According to PBE+D3(BJ), rock-salt HgTe (space group Fm-3m) has a D(E) averaged from about 0.4 eV below to about 0.4 eV above E_F of 0.488 states/eV per atom. At the PBEsol level, Ni2CoIrSi8 (space group R3m) (at 6 GPa) shows a D(E) averaged from about 0.4 eV below to about 0.4 eV above E_F of 0.209 states/eV per atom. According to PBE, Sb6Al2N7P (space group Cm) has an average distance from the Sb site to the atoms in its nearest-neighbour shell of 2.436 angstrom. At the WC level, Al4CuRu (space group P21/m) (+3% uniaxial strain along [001]) shows a D(E) averaged from about 0.4 eV below to about 0.4 eV above E_F of 0.411 states/eV per atom. According to PBE, CSiO4 (space group I-4) has a min. optical phonon freq. at Γ (imag. as negative) of 220.5 1/cm. According to PBEsol, CdGeO3 (space group R-3c) (+1% biaxial strain in the (0001) plane) has an effective mass of electrons of 0.17 m₀. According to PBEsol, VCr2As2I2 (space group C2/m) (-2% biaxial strain in the (001) plane) has a lattice parameter b of 3.725 angstrom. According to PBE+U, Co3InSnS2 (space group R-3m) has a calculated band gap E_g of 0.16 eV. At the PBEsol level, CdK4As2 (space group R-3m) (on the lattice of K4ZnAs2) shows a modulus of rigidity (Hill average) of 7.45 GPa, a Young's modulus E in the Hill approximation of 19.84 GPa, an elastic stiffness coefficient c11 of 33.30 GPa, an elastic stiffness coefficient c12 of 12.06 GPa and an elastic stiffness coefficient c13 of 11.29 GPa. According to PBE, Ga3AlN4 (space group P3m1) has a lattice parameter a of 3.195 angstrom, a length of lattice vector c of 10.39 angstrom, a volumetric mass density of 5.282 g/cc, a mean nearest-neighbour distance of 1.942 angstrom, a shortest N–neighbor distance in the first coordination shell of 1.906 angstrom and a maximum distance from N to its first-shell neighbors of 1.983 angstrom. According to PBE, Cr2ScGe2 (space group P2/c) has a lattice parameter a of 5.267 angstrom, a lattice parameter b of 7.853 angstrom, a length of lattice vector c of 7.619 angstrom and an angle between the a and c axes of the conventional cell of 90.30 deg. According to PBEsol, YScInN3 (space group P3m1) has a calculated smallest direct gap of 1.983 eV. According to SCAN, TiMgO3 (space group P4mm) (at 15 GPa) (remark: doubtful) has an effective mass of electrons of 0.80 m₀. At the r²SCAN level, Ga3AlP4 (space group Cm) (-2% biaxial strain in the (010) plane) shows an effective mass of electrons of 0.37 m₀. At the PET-OMAD-S (machine-learned potential) level, Al2CuPd (space group P-3m1) shows a ΔH_f of -0.31 eV atom⁻¹. At the LDA level, a two-dimensional (2D) nanosheet of SnO (+1% uniaxial strain in its plane, at right angles to a shortest lattice vector) shows a calculated band gap E_g of 2.47 eV. At the LDA level, a two-dimensional (2D) nanosheet of MoWS4 (-1% biaxial strain in its plane) shows an E_vac − E_CBM of 4.25 eV. At the PBEsol+D3(BJ) level, GaInAsSb (space group R3m) (+4.5% uniaxial strain along [0001]) shows a calculated band gap E_g of 0.00 eV. At the PBE level, Rh3Cr2Sb (space group P-3m1) shows a maximum atom-resolved spin moment of 3.170 Bohr magnetons. At the PBE level, Ti4TaC5 (space group R-3m) (-1.5% biaxial strain in the (0001) plane) shows a D(E) averaged from about 0.2 eV below to about 0.2 eV above E_F of 0.217 states/eV per atom. At the PBEsol level, InLiCs2Cl6 (space group P4/mmm) (remark: doubtful: the differences between the cells may be largely numerical noise or rounding) shows an effective mass of electrons of 0.60 m₀. According to PBE, NaYZr2O6 (space group Amm2) (at 6 GPa) has a lattice parameter a of 8.203 angstrom, a lattice parameter b of 5.673 angstrom, a length of lattice vector c of 5.861 angstrom, a volumetric mass density of 4.753 g/cc, a mean nearest-neighbour distance of 2.078 angstrom and a shortest Na–neighbor distance in the first coordination shell of 2.410 angstrom. At the MACE-MPA-0 (machine-learned potential) level, CoPd2Ni (space group P4/mmm) (-1.5% biaxial strain in the (110) plane) shows a mean atomic volume of 13.2 A^3/atom. According to rVV10, V2TiHfO8 (space group P2) has a D(E) averaged from about 0.4 eV below to about 0.4 eV above E_F of 0.386 states/eV per atom, a spin polarization near the Fermi level of 96.38 % and a maximum atom-resolved spin moment of 1.055 Bohr magnetons.